Simulation summary

We ran DFT (r2SCAN) on Ag at the Mo(110)/TiN(111) coincidence interface with N-terminated TiN (one impurity atom per 0.98 nm², near-coincidence match of 14:13 surface cells, in-plane rotation 0.8°, misfit accommodated by straining TiN 0.2% and -2.7%) (remark: not checked against measurements; an idealized interface, with no sites tried inside the TiN) and found that its segregation energy from a substitutional site in bulk Mo (negative if bound) (most stable site) is -0.54 eV. When an O atom (bonded to 1 In and 2 Ga; 2.62 Å from the defect) at an O vacancy holding two H (charge 0; as two H on metals; the missing O was bonded to 1 In and 2 Ga; nearest metals Ga at 1.6 Å, Ga at 2.1 Å, In at 2.4 Å, Ga at 3.2 Å and Ga at 3.6 Å) in amorphous In-Ga-O with In:Ga = 1:5 is calculated with LAK on r2SCAN geometries (remark: such values missed their lab check; a learned potential made the glass), the quadrupole coupling C_Q of ¹⁷O is 4.38 MHz. We ran transition-state theory on HSE06-D3(BJ)//r2SCAN+rVV10 with a ωB97M-V cluster correction on the reaction N-H* + SnMe4 → N-SnMe3* + CH4 (first ligand exchange) on β-Si3N4(0001) with 6.0 NH2 and 6.0 NH per nm² (1.50 nm² cell) (remark: r2SCAN+rVV10 missed its lab check on barriers) and found that its log10 of the rate constant of crossing the barrier in s⁻¹ (from the adsorbed state, 100 °C) is -14.3, its log10 of the rate constant of crossing the barrier in s⁻¹ (from the adsorbed state, 200 °C) is -8.9, its log10 of the rate constant of crossing the barrier in s⁻¹ (from the adsorbed state, 300 °C) is -5.4 and its log10 of the rate constant of crossing the barrier in s⁻¹ (from the adsorbed state, 400 °C) is -2.9. When SiGe:Cd (F-43m, N_Cd = 3.7×10²⁰ cm⁻³, 1.56% of Ge sites) (non-SOC calculation, ordered alloy host at its undoped r2SCAN lattice constants, periodic neutral impurity array) is calculated with DFT (r2SCAN) (remark: not checked against measurements; its carriers are neither clearly free nor bound), the energy of the conduction valley at L relative to the band edge (undoped host) is 0.421 eV and the change on doping in the energy of the conduction valley at L relative to the band edge is -0.007 eV. We ran DFT-PBEsol on the band of the bend of CH bonded to two C (mixed with the rock of CH3 bonded to O; the 2nd highest in wavenumber of 8 such; 2 modes per cell) at the reacting site after the step O-H* + SiPh(OMe)3 → O-SiPh(OMe)2* + MeOH on α-cristobalite SiO2(101) with 4.9 single silanols per nm² (1.6 nm² cell) (remark: not checked against measurements; another conformer than in r2SCAN+rVV10; the product may have lower forms) and found that its infrared intensity (per cell, field normal to the surface) is 7.0 km/mol. We ran ωB97M-V//ωB97X-D3(BJ) on the gas-phase dissociation Te(NH2)(NHtBu)⁻ → Te(NH2)⁻ + NHtBu (remark: not checked against measurements) and found that its dissociation energy at 0 K is 0.81 eV. We ran HSE06 on r2SCAN geometries on the nearest metal to an H on metal at an O vacancy holding one H (charge -1; with two electrons trapped on metals) in amorphous In-Zn-O with In:Zn = 2:1 (remark: such values missed their lab check, which had only other elements; a learned potential made the glass; most sites may ionize in a larger cell; some sites aren't minima in HSE06; some sites include a lasting rearrangement of the glass; most sites are probably less stable than at charge +1) and found that its size of the quadrupole coupling C_Q of ¹¹⁵In (mean over 12 sites where that is In) is 274 MHz, its size of the quadrupole coupling C_Q of ¹¹⁵In (lowest of 12 sites where that is In) is 100 MHz, its size of the quadrupole coupling C_Q of ¹¹⁵In (highest of 12 sites where that is In) is 463 MHz, its scatter (1σ) of the size of the quadrupole coupling C_Q of ¹¹⁵In (over 12 sites where that is In) is 116 MHz, its size of the quadrupole coupling C_Q of ¹¹⁵In (mean over the 7 sites where it's bonded to 4 O and 1 H) is 273 MHz and its size of the quadrupole coupling C_Q of ¹¹⁵In (mean over the 4 sites where it's bonded to 5 O and 1 H) is 255 MHz. When a substitutional Mn impurity at the Mg site in B1 magnesium monoxide (charge +2, spin 3/2, about Oh symmetry, nucleus: O with 6 Mg at 2.09 to 2.12 Å, 3.62 Å from the atom with the most spin, mean of 8 alike) is calculated with r2SCAN on HSE06 geometries, the quadrupole coupling eQVzz/h of ¹⁷O is -0.03 MHz and the net spin on the atom (in its Voronoi cell) is 0.002 electrons. We ran r2SCAN+rVV10 on (Zn, Si)-codoped w-AlN with Zn on 16.7% and Si on 16.7% of cation sites ((0001)-oriented film at +1% epitaxial strain, biaxial, one Al₃₂Zn₈Si₈N₄₈ special quasirandom structure, uniform switching through the hexagonal layered (h-BN-type) phase) and found that its mean travel of the anions relative to the cations is 1.174 Å and its effective charge of an anion over its travel is -3.00 e. When a F–Sc defect pair (Fᵢ–Sc_Ga) in alpha-gallium mononitride (charge 0, spin 1/2, about Cs symmetry, nucleus: Ga with 4 N at 1.94 to 1.95 Å, 4.15 Å from the atom with the most spin, mean of 2 alike) is calculated with r2SCAN on HSE06 geometries (remark: this charge is never the stable one; the isotropic part lacks core polarization; in a test radical the isotropic part was over 25% off the all-electron value), the isotropic ⁶⁹Ga hyperfine coupling a is -4.02 MHz and the axial ⁶⁹Ga hyperfine coupling b (A∥ = a + 2b) is 1.84 MHz. We ran hybrid DFT (HSE06) on a substitutional Al impurity at the Y site in cubic yttrium sesquioxide (net charge +1, electron spin 1/2, host Y site with 6 bonds to O averaging 2.28 Å, symmetry close to C1) and found that its net spin on all the Al atoms is -0.01 electrons, its net spin on all the O atoms is 1.03 electrons and its net spin on all the Y atoms is -0.03 electrons. We ran PBEsol on HSE06 geometries on a substitutional vanadium impurity at the Ti site in rutile titanium(IV) oxide (P4₂/mnm, #136) (charge 0, spin 1/2, about C2v symmetry, nucleus: Ti with 6 O at 1.90 to 2.01 Å, 2.92 Å from the atom with the most spin, mean of 2 alike) (remark: its structure isn't quite that of the measured centre) and found that its net spin on the atom (in its Voronoi cell) is 0.026 electrons. We ran rev-vdW-DF2 on Ni(CH₂CHCH₂)₂* → Ni(CH₂CHCH₂)(CH₂CHCH)* + H* on Si-terminated NiSi₂(111) with 7.8 H nm⁻² preadsorbed (1.15 nm² surface supercell) (remark: this method missed its lab check on clean surfaces' barriers; the layer rearranges into a higher form than its reference, and a lower one may exist; the barrier may be too high, as the path starts above the reactants' lowest state) and found that its activation barrier from the adsorbed reactant is 1.74 eV. We ran PBE0-D3(BJ)//ωB97X-D3(BJ) on the gas-phase silylation reaction SiBr₄ + Si₂Cl₆ → SiBr₃SiCl₃ + SiBrCl₃ (remark: not checked against measurements) and found that its activation enthalpy at 298 K (from separated reactants, singlet path) is 305.8 kJ/mol. When the gas-phase dissociative ionization e⁻ + NbPhCl4 → NbPhCl3 + Cl⁺ + 2 e⁻ is calculated with r2SCAN-D4//ωB97X-D3(BJ) (remark: not checked against measurements), the thermochemical threshold energy at 0 K is 16.37 eV. We ran r2SCAN ΔSCF on r2SCAN+rVV10 geometries on an F atom (in F5W; bonded to W; F-W 1.88 Å) of reacted WF6 (split into F5W (on In and O) and F (on In)) on clean bixbyite In₂O₃(111) surface (adsorbate coverage of 0.56 per nm²) (remark: not checked against measurements; other products may be lower) and found that its initial-state part of the F 1s shift (relative to F bonded to W in gaseous WF6) is -1.89 eV. When an O atom (bonded to 3 Ga; 3.84 Å from the defect) at interstitial H (charge +1; as a hydroxyl; nearest metals In at 2.4 Å, Ga at 2.4 Å, Ga at 2.5 Å, In at 2.6 Å and In at 3.8 Å) in amorphous In-Ga-O with In:Ga = 1:1 is calculated with HSE06 on r2SCAN geometries (remark: such values missed their lab check; a learned potential made the glass), the quadrupole coupling C_Q of ¹⁷O is 7.06 MHz. When a Mg–Cu defect pair (Mg_Zn–Cu_Zn) in wurtzite zinc monoxide (P6₃mc, #186) (charge 0, spin 1/2, about C1 symmetry, nucleus: Cu with 4 O at 1.89 to 2.04 Å, part of the defect and with the most spin) is calculated with hybrid DFT (HSE06) (remark: transition-metal guests' couplings missed their lab check; much of the isotropic part may be the PAW potential's error; the orbital term is left out, and may be large), the principal ⁶³Cu hyperfine value (smallest in size) is -317 MHz, the principal ⁶³Cu hyperfine value (middle in size) is 350 MHz, the principal ⁶³Cu hyperfine value (largest in size) is -692 MHz and the core-polarization part of the isotropic ⁶³Cu hyperfine coupling is -247 MHz. We ran harmonic transition-state theory on RPBE//rev-vdW-DF2 on the reaction HCOOH* → HCO* + OH* on Ir(211) precovered with 12.8 F per nm² (1.09 nm² cell) (remark: the layer rearranges into a higher form than its reference, and a lower one may exist; the barrier may be too high, as the path starts above the reactants' lowest state) and found that its log10 of the backward rate constant in s⁻¹ (300 °C, per site at unit coverages) is 5.8. When the recoil ejection of SiF from the surface of slab of Si(100)-(2×1) with the dimer atoms capped by one OH each along one side of the row and one H each along the other, and 0.8 OH per nm² subsequently exchanged for F (1.18 nm² cell, 0 K, one simulation of a 8.701 eV kick along the outward normal to the whole SiF unit, which is anchored by 3 Si-Si bonds and whose Si sits 2.11 Å below the top atom) is calculated with r2SCAN molecular dynamics, the force pulling the SiF back (at 8.8 fs) is 3.40 eV/Å, the force pulling the SiF back (at 19.3 fs) is 4.54 eV/Å, the force pulling the SiF back (at 29.8 fs) is 2.84 eV/Å, the force pulling the SiF back (at 44.8 fs) is 1.41 eV/Å, the force pulling the SiF back (at 59.8 fs) is 1.14 eV/Å and the force pulling the SiF back (at 79.3 fs) is 1.10 eV/Å. When an O atom (bonded to 2 In, 1 Ga and 1 Zn; to 2 In and 1 Ga without the defect; 3.47 Å from the defect) at an O vacancy holding two H (charge +2; as one H on metal and a hydroxyl; the missing O was bonded to 2 In, 1 Ga and 1 Zn; nearest metals Zn at 1.8 Å, Ga at 1.9 Å, In at 2.8 Å, In at 2.8 Å and In at 3.2 Å) in a-InGaZnO (In:Ga:Zn = 3:2:1) is calculated with DFT (r2SCAN) (remark: not checked against measurements; a learned potential made the glass; without the cell's charged background, about 0.2 eV higher per unit of positive charge; with the core hole its sign may differ), the initial-state O 1s binding-energy shift (relative to its element's mean in the defect-free film) is 0.51 eV and the initial-state O 1s binding-energy shift (relative to the same atom without the defect) is 0.15 eV. We ran hybrid DFT (HSE06) on an O vacancy with added H near the interface of amorphous Al2O3 on β-Ga2O3(-201) (6.0 Å into the β-Ga2O3 from interface 1) (remark: one site in one model) and found that its net spin moment (charge state +1) is 0.00 μB, its length of the H atom's shortest bond, to Ga (charge state +1) is 1.654 Å and its intrinsic atomic orbital (IAO) charge of the H atom (charge state +1) is -0.20 e. When polar orthorhombic (Pca21) Hf0.5Zr0.5O2 with Y on 6.25% of the cation sites and H on 3.12% of the anion sites (stress-free, one quasi-random Hf15Zr15Y2O62H2 cell, uniform polarization reversal through the tetragonal structure) is calculated with DFT-PBEsol (remark: the same calculation in r2SCAN+rVV10 missed its lab check; real films switch at far lower fields), the intrinsic coercive field from the path's steepest slope (forward) is 11.2 MV/cm and the intrinsic coercive field from the path's steepest slope (backward) is 10.1 MV/cm. When HF-mediated Si–N bond cleavage in the SiF₃-NHSiH₃ cluster model of SiN_x in water (with 2 extra explicit water molecules and 1 M etchant, via an associative route) is calculated with ωB97M-V/SMD//B3LYP-D4 (remark: this method missed its lab check), the electronic energy of the third intermediate relative to the separated reactants (adduct) is -123.4 kJ/mol and the electronic energy of the product complex relative to the separated reactants is -128.1 kJ/mol. When one H atom on free-standing monolayer 1H-WSe2 with one Se vacancy in the upper face is calculated with transition-state theory on HSE06-D3(BJ) on r2SCAN+rVV10 geometries (remark: not checked against measurements; the highest hop lies on one face, not in the crossing; rough, by a factor of ten or more; no tunnelling), the log10 of the rate of crossing the barrier through the sheet in s⁻¹ (from where it lands from above, 25 °C) is -29.8 and the log10 of the rate of crossing the barrier through the sheet in s⁻¹ (from where it lands from above, 400 °C) is -5.8. When the gas-phase ion-pair formation e⁻ + Pd(OH)(dmap) → Pd(OH)⁻ + dmap⁺ (rearranged) + e⁻ (dmap: 1-dimethylamino-2-propoxo) is calculated with r2SCAN-D4//ωB97X-D3(BJ) (remark: not checked against measurements), the thermochemical threshold energy at 0 K is 6.36 eV. When an O atom (bonded to 4 Zn; 3.71 Å from the defect) at an O vacancy (charge +2; the missing O was bonded to 1 Ga and 3 Zn; nearest metals Ga at 2.0 Å, Zn at 2.1 Å, Zn at 2.6 Å, Zn at 2.7 Å and Ga at 3.2 Å) in amorphous Ga-Zn-O with Ga:Zn = 1:5 is calculated with HSE06 on r2SCAN geometries (remark: such values missed their lab check; a learned potential made the glass), the quadrupole coupling C_Q of ¹⁷O is 2.61 MHz. When gaseous Hf(vinyl)(NMe2)3⁺ (doublet, cation of: tris(dimethylamido)(vinyl)hafnium) is calculated with ωB97X-D3(BJ), the lowest Hirshfeld spin population on one dimethylamido ligand is 0.00 and the highest Hirshfeld spin population on one dimethylamido ligand is 0.90. We ran r2SCAN+rVV10//rev-vdW-DF2 on the reaction H2* → 2 H* on Mo(321) precovered with 2.4 acac per nm² (1.67 nm² cell, acac: acetylacetonate) (remark: not checked against measurements; it may split as it lands) and found that its reaction energy (each species adsorbed separately) is -1.33 eV. When the Σ9(221)[11̄0] STGB in CsCl-type NiAl with Mg substituted for Ni (GB solute coverage = 4.06 atoms nm⁻²) is calculated with LAK + Landauer transport (remark: the same calculation in r2SCAN missed its lab check on pure metals' clean boundaries; a lower structure may exist; may not be converged), the specific resistance added to the clean boundary's is -0.060 fΩ m², the specific resistance is 1.12 fΩ m², the mean electron reflection probability is 54.3 % and the Landauer conductance per area is 0.4837 ×10¹⁵ S/m². When RuCl4 adsorbed on Ru(0001) precovered with 5.9 CH3 per nm² (1.02 nm² cell) is calculated with optB88-vdW//rev-vdW-DF2 (remark: the same calculation in rev-vdW-DF2 missed its lab check on clean surfaces; it may split as it lands), the change in adsorption energy from the clean surface (positive if weaker) is 1.63 eV. When Sc-doped tetragonal (P42/nmc) HfO₂ with Sc on 6.25% of cation sites and compensating vacancies on 1.56% of O sites (-1% biaxial strain relative to the polar phase's (001) plane, lowest-energy orientation for this phase, one Hf₃₀Sc₂O₆₃ SQS cell) is calculated with r2SCAN+rVV10, the mean bond length of Sc is 2.158 Å.